DFT results

formula & symmetry & case & lab value & functional & result \\
\hline
RbKMgCl4 & Pnma, no. 62 & - & - & DFT (r2SCAN) & r2SCAN electronic dielectric constant 2.07 \\
LaCuO3 & Pnma, no. 62 & - & - & r²SCAN+U & G-modulus 44.8 GPa; elastic modulus (E) 116 GPa \\
PTeI & R3m, no. 160 & - & - & HSE06+D3 & static εr 53.6 \\
Ra2Pd2Au & Cmce, no. 64 & spin-orbit: if heavy & - & Eliashberg theory (on r²SCAN's linear response, with PBEsol's spin-orbit correction) & r2SCAN-based isotropic Migdal–Eliashberg critical temperature corrected for spin-orbit interaction where applicable 0.4 K; r2SCAN superconducting critical temperature from the anisotropic Eliashberg equations with any spin–orbit coupling (SOC) correction applied 0.5 K; r2SCAN electron-phonon coupling constant λ including any spin-orbit correction 0.49; ω_log (r2SCAN, with any SOC correction) 5.7 meV; r2SCAN electronic specific heat coefficient γ, including any spin-orbit correction 10.23 mJ/(mol K²); clean-limit London penetration depth (r2SCAN, with any spin-orbit correction) 83 nm \\
Cs2TlAs3P4 & Cc, no. 9 & - & - & r²SCAN+rVV10 & G-modulus 6 GPa; elastic modulus (E) 15 GPa \\
YTaRhIrSb2 & I2_12_12_1, no. 24 & - & - & DFT (r2SCAN) & heat of formation -0.90 eV atom⁻¹ \\
Ti2Ta & I4/mmm, no. 139 & start: r²SCAN & - & G₀W₀@r²SCAN & hot-electron lifetime at 2 eV (G0W0) 3.3 fs; hot-electron inelastic mean free path at 2 eV calculated with G0W0 1.7 nm; G0W0 quasiparticle lifetime of holes 2 eV below the Fermi level 2.3 fs; hole λ_inel (2 eV, G₀W₀) 0.9 nm; hot-electron inelastic mean free path at 5 eV calculated with G0W0 0.4 nm \\
ordered In0.25Al0.75N & Pmn2_1, no. 31 & - & - & HSEsol & calculated smallest direct band-gap energy Eg,dir 4.04 eV; calculated Eg (with SOC) 4.04 eV; density 4.63 g/cm3; decomposition energy ΔEd (compound minus competing phases) 19 meV per atom \\
Ta6C3N & R3, no. 146 & - & - & DFT (r2SCAN) & calculated bandgap 0.00 eV \\
CaTa2O6 & P-31m, no. 162 & (0001) facet & - & DFT (r2SCAN) & ionization energy 5.92 eV \\
K3TaNb2B6O18 & Pmn21 & - & - & HSE06, on the structure from r²SCAN, of the electrons alone, at long wavelengths & HSE06 birefringence 0.012; refractive index n (HSE06) 1.724 \\
MoSi2 & Fddd & - & MoSi2 (C11, tetragonal, I4/mmm): density 6.24 g/cm³ (X-ray) & DFT (r2SCAN) & density 6.33 g/cm3; decomposition energy ΔEd (compound minus competing phases) 87 meV per atom; cohesive energy 5.37 eV atom⁻¹; DOS(EF) 0.11 per eV per atom \\